Computed values

compound  space group  theory  remark  result
Ba2Ir2Al7Sn  P2/m  r²SCAN  -  avg. NN distance at the Sn site (2 neighbors) 2.555 angstrom
Pb$_2$STe  P2/m  HSE  -  mass density 7.707 g/cc; average nearest-neighbor distance ⟨d$_{NN}$⟩ 3.138 angstrom
Cr$_5$Sn  Cmmm  SevenNet-l3i5 (machine-learned potential)  without LO-TO splitting  highest-frequency Γ mode without LO–TO splitting 283 1/cm
WMo$_6$  C2/m  EAM (force field)  without LO-TO splitting  highest-frequency Γ mode without LO–TO splitting 281 1/cm
MoN  Pnma  r²SCAN  -  electronic DOS in a window of about ±0.4 eV centered on the Fermi energy 0.383 states/eV per atom
MgAg$_2$GeSe$_4$  C2  BEEF-vdW  doubtful: it includes the strain energy of another functional's geometry  ΔE relative to the I-42m configuration -20.34 meV atom⁻¹
Ti$_2$Nb$_3$CrN$_6$  P3m1  MACE-MPA-0 (machine-learned potential)  without LO-TO splitting  highest-frequency Γ mode without LO–TO splitting 545 1/cm
V$_8$Cr  I4/mmm  GGA-PBEsol  -  compression modulus 205 GPa